Computed values

* a single Pd adatom at an A step (with a square microfacet) of Al(111): GGA-PBEsol (remark: the same calculation in r2SCAN+rVV10 missed its lab check on metal adatoms; the adatom is metastable, as it's lower once it enters or rearranges the surface) E_ads(step foot) relative to the gas-phase atom (negative = exothermic) -5.668 eV
* one adsorbed tin atom at a step with a triangular microfacet (B type) on the (111) surface of gold: RPBE (remark: the same calculation in r2SCAN+rVV10 missed its lab check on metal adatoms) E_ads(step foot) relative to the gas-phase atom (negative = exothermic) -3.438 eV
* a single Ni adatom at a close-packed step of W(110): RPBE (remark: the same calculation in r2SCAN+rVV10 missed its lab check on metal adatoms) E_ads(step foot) relative to the gas-phase atom (negative = exothermic) -4.637 eV
* a single Mg adatom at an A step (with a square microfacet) of Cu(111): GGA-PBEsol (remark: the same calculation in r2SCAN+rVV10 missed its lab check on metal adatoms) E_ads(step foot) relative to the gas-phase atom (negative = exothermic) -2.463 eV
* a single Pt adatom at a B step (with a triangular microfacet) of Ag(111): GGA-PBEsol (remark: the same calculation in r2SCAN+rVV10 missed its lab check on metal adatoms; the adatom is metastable, as it's lower once it enters or rearranges the surface) E_ads(step foot) relative to the gas-phase atom (negative = exothermic) -5.292 eV
* Au monomer at an A step (square microfacet) on Os(0001): GGA-PBEsol (remark: the same calculation in r2SCAN+rVV10 missed its lab check on metal adatoms) E_ads(step foot) relative to the gas-phase atom (negative = exothermic) -4.558 eV
* a single Hf adatom at a close-packed step of Nb(110): RPBE (remark: the same calculation in r2SCAN+rVV10 missed its lab check on metal adatoms; the slab's magnetism may be an artefact) E_ads(step foot) relative to the gas-phase atom (negative = exothermic) -5.881 eV
* a single Fe adatom at a B step (with a triangular microfacet) of Ti(0001): RPBE (remark: the same calculation in r2SCAN+rVV10 missed its lab check on metal adatoms; the adatom is metastable, as it's lower once it enters or rearranges the surface; functionals disagree on its spin) E_ads(step foot) relative to the gas-phase atom (negative = exothermic) -4.381 eV
* a single Mn adatom at a B step (with a triangular microfacet) of Rh(111): GGA-PBEsol (remark: the same calculation in r2SCAN+rVV10 missed its lab check on metal adatoms) E_ads(step foot) relative to the gas-phase atom (negative = exothermic) -4.738 eV